BH2I(ads) on Mo(111) was studied in optB88-vdW//rev-vdW-DF2 (remark: the same calculation in rev-vdW-DF2 missed its lab check; some starts fell apart, so it may be short-lived), where its adsorbate binding energy (negative = attractive) equals -0.67 eV and its ΔEf (vs. BH3(g), HI(g), H2(g)) equals -1.37 eV.

BH2OC(CF3)(CHC(CF3)(O)) adsorbed on Rh(100) was studied in RPBE//rev-vdW-DF2 (remark: the same calculation in rev-vdW-DF2 missed its lab check; a lower, chelated state may have been missed; some starts fell apart, so it may be short-lived), where its adsorbate binding energy (negative = attractive) equals -0.38 eV and its formation energy against BH3(g), H2O(g), CH4(g), HF(g) and H2(g) equals 9.66 eV.

the H-precovered Ru(10-15) slab (8.9 H atoms/nm²) with adsorbed Ru(acac)3 (1.69 nm² cell, acac: acetylacetonate) was studied in rev-vdW-DF2 (remark: this method missed its lab check on clean surfaces), where its adsorbate binding energy (negative = attractive) equals -3.71 eV and its E_ads − E_ads(clean surface), positive if weaker equals 1.88 eV.

O3 adsorbed on the (211) face of iridium with an existing adlayer of 1.6 acac/nm² (1.82 nm² cell, acac: acetylacetonate) was studied in rev-vdW-DF2 (remark: this method missed its lab check on clean surfaces; includes a transfer of charge that depends on the cell, and is probably overstated; an adsorbed state may be short-lived; only a state on top of the layer, and a chemisorbed one may have been missed; it may split as it lands; the layer has a lower arrangement that the search missed; the search may have missed a lower arrangement of the layer), where its adsorbate binding energy (negative = attractive) equals -0.79 eV.

COS adsorbed on bare monoclinic ZrO2(-111) (coverage 0.75 per nm², intact) was studied in ωB97M-V//r2SCAN+rVV10 (remark: not checked against measurements), where its electronic adsorption energy ΔE_ads, exothermic negative equals -1.52 eV.

SiH3CH3 on Co/Si-terminated CoSi(100) in the presence of preadsorbed PF3 (4.3 × 10¹⁴ cm⁻²) (in-plane cell area 1.17 nm²) was studied in optB88-vdW//rev-vdW-DF2 (remark: the same calculation in rev-vdW-DF2 missed its lab check on clean surfaces), where its adsorbate binding energy (negative = attractive) equals -1.16 eV.

WF6 on the As-dimer-terminated GaAs(100)-(2×2) surface with one H on each dimer (molecular adsorption, coverage 0.78 nm⁻²) was studied in RPBE-D3//r2SCAN+rVV10 (remark: not checked against measurements), where its electronic adsorption energy ΔE_ads, exothermic negative equals -0.14 eV.

Zr(NMe2)4 adsorbed on 4H-SiC(0001), with one H on each top Si atom (molecular adsorption, coverage 1.02 nm⁻²) was studied in rev-vdW-DF2//r2SCAN+rVV10 (remark: not checked against measurements), where its electronic adsorption energy ΔE_ads, exothermic negative equals -0.60 eV.

SiCl4 adsorbed on Ru/Si-terminated CsCl-type RuSi(110) precovered with 2.1 tmm per nm² (0.97 nm² cell, tmm: trimethylenemethane) was studied in rev-vdW-DF2 (remark: this method missed its lab check on clean surfaces), where its adsorbate binding energy (negative = attractive) equals -0.47 eV and its E_ads − E_ads(clean surface), positive if weaker equals -0.06 eV.

Al(EtCp)(CH3)2 adsorbed on Al-terminated Ni2Al3(10-11) was studied in RPBE//rev-vdW-DF2 (remark: the same calculation in rev-vdW-DF2 missed its lab check; an adsorbate's ring lies on the surface, and has nearly left its metal), where its adsorbate binding energy (negative = attractive) equals -0.52 eV and its E_form (ref. Al(s), CH4(g), H2(g)) equals 8.82 eV.

Within rev-vdW-DF2//r2SCAN+rVV10, atomic N adsorbed on AlN(0001), with OH on three in four of the top Al atoms and H2O on the rest (coverage 1.00 per nm²) (remark: not checked against measurements; the slab has an unscreened polarization field; the surface is metastable, as it has a lower form; at best metastable, as a reacted form is lower in r2SCAN+rVV10) is found to have an electronic adsorption energy ΔE_ads, exothermic negative of -0.09 eV and a binding energy relative to ½ N2 (negative = more stable than ½ N2) of 5.07 eV.

Within r2SCAN+rVV10//rev-vdW-DF2, AlI* on Al/Cu-terminated η2-CuAl(001), Miller indices in the b < c < a setting (remark: the same calculation in rev-vdW-DF2 missed its lab check) is found to have an adsorbate binding energy (negative = attractive) of -2.36 eV and an E_form (ref. Al(s), HI(g), H2(g)) of -1.50 eV.

Si2Cl6 on amidinate-precovered (1.3 iPr-amd nm⁻²) Si-terminated CoSi2(111) (1.49 nm² cell, iPr-amd: N,N'-diisopropylacetamidinate) was studied in r2SCAN+rVV10//rev-vdW-DF2 (remark: the same calculation in rev-vdW-DF2 missed its lab check on clean surfaces), where its adsorbate binding energy (negative = attractive) equals -0.55 eV.

MoO2Cl adsorbed on the Si-terminated Mo3Si(110) surface pre-covered by 11.8 O nm⁻² (in-plane cell area 1.35 nm²) was studied in r2SCAN+rVV10//rev-vdW-DF2 (remark: the same calculation in rev-vdW-DF2 missed its lab check on clean surfaces; the surface itself rearranges; the layer rearranges into a higher form than its reference, and a lower one may exist; the layer has a lower arrangement that the search missed), where its adsorbate binding energy (negative = attractive) equals -4.41 eV.

Mo(CO)6 adsorbed on GaN(0001) with NH2 on 3/4 of the top Ga atoms and NH3 on the remaining 1/4 (molecular adsorption, coverage 0.95 nm⁻²) was studied in RPBE-D3//r2SCAN+rVV10 (remark: not checked against measurements; the slab has an unscreened polarization field), where its electronic adsorption energy ΔE_ads, exothermic negative equals -0.42 eV.

Within ωB97M-V//r2SCAN+rVV10, HBr adsorbed on α-cristobalite SiO2(101) with 4.9 Si-H per nm² (coverage 0.61 per nm², intact) (remark: not checked against measurements) is found to have an electronic adsorption energy ΔE_ads, exothermic negative of -0.24 eV.

SiH4 adsorbed on Si-terminated IrSi(011) (axes b < a < c) precovered with 8.9 Cl per nm² (in-plane cell area 1.57 nm²) was studied in rev-vdW-DF2 (remark: this method missed its lab check on clean surfaces), where its adsorbate binding energy (negative = attractive) equals -0.19 eV.

AsH3 adsorbate on the clean (111) surface of nickel (molecular adsorption, coverage 1.20 nm⁻²) was studied in RPBE (remark: the same calculation in r2SCAN+rVV10 missed its lab check; at best metastable, as a reacted form is lower in r2SCAN+rVV10), where its electronic adsorption energy ΔE_ads, exothermic negative equals -0.48 eV.

RuCp2 adsorbed on bare tetragonal SrTiO3(001), TiO2-ended (molecular adsorption, coverage 0.83 nm⁻²) was studied in RPBE-D3//r2SCAN+rVV10 (remark: not checked against measurements; the real surface's reconstruction is left out), where its electronic adsorption energy ΔE_ads, exothermic negative equals -1.07 eV.

TaCl5 on Ge(100)-(2×1) bearing an OH–H pair on every dimer in the same-side (non-alternating) arrangement along the row (molecular adsorption, coverage 0.78 nm⁻²) was studied in RPBE-D3//r2SCAN+rVV10 (remark: not checked against measurements; a bond of the surface opens), where its electronic adsorption energy ΔE_ads, exothermic negative equals -1.61 eV.

N2H4 adsorbed on hydroxylated wurtzite ZnO(0001), with 5.6 bridging OH per nm² (coverage 0.92 per nm², intact) was studied in HSE06-D3//r2SCAN+rVV10 (remark: not checked against measurements; the slab has an unscreened polarization field; a bond of the surface opens), where its electronic adsorption energy ΔE_ads, exothermic negative equals -1.68 eV.

Within RPBE//rev-vdW-DF2, F adsorbed as a single atom on RhAl(110) with Al/Rh termination and 5.9 Al(CH3) units per nm² preadsorbed (in-plane cell area 1.01 nm²) (remark: the same calculation in rev-vdW-DF2 missed its lab check on clean surfaces; the surface itself rearranges) is found to have an adsorbate binding energy (negative = attractive) of -4.65 eV and an E_ads − E_ads(clean surface), positive if weaker of -0.35 eV.

SiH2I2 on MnP-type RhSi(011) (axes b < a < c), Si termination, precovered with 8.2 I per nm² (in-plane cell area 1.58 nm²) was studied in r2SCAN+rVV10//rev-vdW-DF2 (remark: the same calculation in rev-vdW-DF2 missed its lab check on clean surfaces), where its adsorbate binding energy (negative = attractive) equals -0.58 eV.

pentakis(dimethylamino)tantalum on bare tantalum (110) (molecular adsorption, coverage 0.81 nm⁻²) was studied in r2SCAN+rVV10 (remark: this method missed its lab check; partly dissociated, with a bond stretched by over 18%; at best metastable, as a reacted form is lower in r2SCAN+rVV10), where its electronic adsorption energy ΔE_ads, exothermic negative equals -2.19 eV.